Task: estimate the HSE06 result for the Sn–Ca complex (Sn_Ga–Ca_Ga) in monoclinic gallium(III) oxide (charge +1, spin 1/2, on the Ga site with 6 O at a mean 2.00 Å and the Ga site with 6 O at a mean 2.00 Å, about C1 symmetry, nucleus: Ga with 6 O at 1.94 to 2.08 Å, 4.38 Å from the atom with the most spin) (remark: the isotropic part lacks core polarization).
Answer: ⁶⁹Ga isotropic hyperfine coupling -9.97 MHz and anisotropic part (A∥ − a_iso)/2 of the ⁶⁹Ga hyperfine interaction 0.80 MHz